[DFT-r2SCAN] TiMo3Si2 (Fmm2, no. 42): formation energy from the elements = -0.45 eV per atom